With r2SCAN, we obtain for a Zn atom (bonded to 4 O; 2.74 Å from the defect) at an O vacancy (charge +2; the missing O was bonded to 1 In, 1 Ga and 1 Zn; nearest metals Ga at 2.2 Å, In at 2.3 Å, Zn at 2.3 Å, Zn at 2.7 Å and Zn at 3.2 Å) in amorphous InGaZnO4 (cooled at 3 K/ps) (remark: not checked against measurements; a learned potential made the glass; without the cell's charged background, about 0.2 eV higher per unit of positive charge; with the core hole its sign may differ) an initial-state ΔBE(Zn 1s) vs. the Zn mean in the defect-free film of -0.09 eV and an initial-state chemical shift of the Zn 1s XPS binding energy from the same atom's defect-free value of -0.17 eV.
With r²SCAN molecular dynamics, we obtain for the recoil ejection of H from the surface of α-quartz SiO2(0001) with 9.7 geminal silanols per nm² (H recoil perpendicular to and away from the surface, outermost site, 1 H–O surface bond, cell area 1.44 nm², 0 K) (remark: not checked against measurements) a threshold energy for recoil ejection of 7.28 eV and an Eth(recoil)/E_removal(frozen atoms) of 1.27.